Calculated properties

Q: What does r2SCAN give for CuAgZnGeS4 (I-4)?
A: The effective mass of electrons is 0.16 m_e.

Q: What does LDA give for BeCaSi2As4 (I-4) (remark: doubtful)?
A: The effective mass of electrons is 0.15 m_e.

Task: estimate the OFR2 result for RbCsSF6 (P3m1).
Answer: effective mass of electrons 1.22 m_e

Task: estimate the rVV10 result for Rh2Cl2IBr3 (P1).
Answer: effective mass of electrons 1.05 m_e

Q: What does PBEsol give for Cs2Na2HgSb2 (R-3m)?
A: The effective mass of electrons is 0.26 m_e.

Task: estimate the PBEsol result for InZnTlCl6 (P312).
Answer: effective mass of electrons 0.67 m_e

Q: What does HSE03+SOC give for Pb4CdS3Se2 (R3m)?
A: The effective mass of electrons is 0.29 m_e.

Q: What does r2SCAN give for InLaSe2 (R3m)?
A: The effective mass of electrons is 1.06 m_e.

Task: estimate the HLE16 result for SnPbCdS3 (Pmn2_1) (remark: doubtful).
Answer: effective mass of electrons 0.32 m_e

Task: estimate the PBEsol result for RbLi2PSe4 (I-42m).
Answer: effective mass of electrons 0.54 m_e

Q: What does PBEsol give for InAl2P2Bi (I-4m2)?
A: The effective mass of electrons is 0.06 m_e.

Q: What does LDA give for Bi2P2Te4I3Br (Cm) (remark: doubtful)?
A: The effective mass of electrons is 0.23 m_e.